DFT results

* trigonal Fe1 H6 Li1 Na2 in P$\bar{3}$m1, spins parallel: LDA (VWN) net magnetic moment μ 0.1 Bohr magnetons per atom
* W2ZrS5Te in P3m1: r2SCAN+D3(BJ) stiffness matrix element C33 48.71 GPa, stiffness matrix element C44 12.15 GPa, Poisson's ratio ν$_{H}$ in the Hill approximation 0.257